compound & space group & system & method & DOS within ~0.2 eV of E$_{F}$ [states/eV per atom] & average Fermi velocity [10⁵ m/s] \\
\hline
TiZnGa$_{2}$ & #123 & +1.5% uniaxial strain along [001] & LDA & 0.311 & 6.271 \\